Ca4HfPtO8 (P2/m, #10) | DFT (r2SCAN) (remark: doubtful) | hole mass (harmonic mean over directions) 4.208 m_e
AlGa3As3Sb (Cm, #8) | DFT (r2SCAN) | hole mass (harmonic mean over directions) 0.157 m_e | energy of mixing from Ga4As3Sb and Al4As3Sb in the Pm structure 1.826 meV/atom
BeZnTe2 (Pmc21) | DFT-PBEsol | hole mass (harmonic mean over directions) 0.322 m_e | shear modulus (Hill average) 30.69 GPa | Young's modulus (Hill average) 77.60 GPa | Poisson's ratio (Hill average) 0.264 | longitudinal speed of sound in a polycrystal 4.168 km/s
AlSiO3 (P-31m, #162) | DFT (r2SCAN) | hole mass (harmonic mean over directions) 0.852 m_e